Calculated properties

Q: What does DFT-PBEsol give for the (110) surface plane of monoclinic iron oxide (Fe₅O₈) [C2/m] (film thickness 4.8 Å)?
A: The magnetic moment is 1.2 μB/atom.

Task: estimate the r²SCAN+SOC result for monoclinic W-Rh compound WRh₂ [P2₁/m].
Answer: calculated band gap 0.0 eV

Task: estimate the DFT-r2SCAN result for tetragonal titanium nickel antimonide (TiNi₉Sb₂) [P4/mmm].
Answer: a 3.662 Å and lattice parameter c 10.90 Å

Q: What does PET-OMat-S (machine-learned potential) give for tetragonal stannic sulfide [I4̄2d]?
A: The ΔEf is -0.3 eV/atom.
In experiments on SnS2 (P-3m1), the formation enthalpy is -153.6 kJ/mol (298 K).

Task: estimate the DFT-r2SCAN result for orthorhombic Y-Pt-Al compound YPtAl(010) [Pnma] (film thickness 4.4 Å).
Answer: mean nearest-neighbor separation 2.601 Å, film thickness (nucleus to nucleus) 2.415 Å and shortest interatomic distance 2.489 Å

Q: What does EAM (force field) give for tetragonal Au-Cu compound Au₈Cu [I4/mmm]?
A: The Voigt–Reuss–Hill shear modulus is 16.71 GPa, the VRH Young's modulus is 48.61 GPa, the C11 is 218.3 GPa, the C12 is 140.3 GPa, the C13 is 170.8 GPa and the C33 is 195.9 GPa.

Task: estimate the MVS result for the (112̄0) surface plane of rhombohedral nickel silicide (Ni₃Si₄) [R3̄m] (film thickness 9.0 Å).
Answer: WF 5.0 eV

Q: What does DFT-r2SCAN give for a substitutional Pb atom in hcp metallic silver (1-in-36 replacement) (remark: doubtful: it includes the strain energy of another functional's geometry)?
A: The substitution energy is 0.2 eV.

Task: estimate the TASK result for the neutral Zr self-interstitial in tetragonal Zr₂TiGeO₈ [I4̄] (calculated in a cell of 24 atoms).
Answer: calculated widest band gap in the vicinity of the Fermi level 2.715 eV and calculated highest occupied to lowest unoccupied eigenvalue gap 0.691 eV

Q: What does DFT-r2SCAN give for the (010) surface plane of monoclinic zirconium zinc sulfide (Zr₄Zn₂S) [C2/m] (film thickness 9.4 Å)?
A: The γ_surf is 1.8 J m-2.

Task: estimate the r²SCAN+D3(BJ)-ATM result for orthorhombic barium gallium tantalum oxide (Ba₄GaTaO₈) [Cmmm].
Answer: ΔEf -3.0 eV/atom

Q: What does DFT-HSE06 give for a Se substitutional on Te in tetragonal scandium palladium telluride (ScPd₅Te) [P4/mmm] (1-in-4 replacement)?
A: The density of states N(E) averaged over approximately EF ± 0.4 eV is 0.260 states/eV per atom.

Task: estimate the DFT-r2SCAN result for the (100) surface plane of triclinic lanthanum cobalt nitride (LaCoN₃) [P1̄] (film thickness 4.0 Å).
Answer: CBM depth below vacuum 2.5 eV

Q: What does DFT-r2SCAN give for tetragonal calcium aluminum nitride (Ca₄Al₂N) [I4₁/amd]?
A: The density of states N(E) averaged over approximately EF ± 0.4 eV is 0.337 states/eV per atom.

Q: What does rSCAN give for monoclinic barium silver phosphide (Ba₄AgP) [P2/m]?
A: The density of states N(E) averaged over approximately EF ± 0.4 eV is 0.965 states/eV per atom.

Q: What does DFT-HSE06 give for orthorhombic Pb₃Se₂S [Cmcm] (remark: doubtful: the gap is so narrow that the bands may be inverted)?
A: The me* is 0.06 m₀.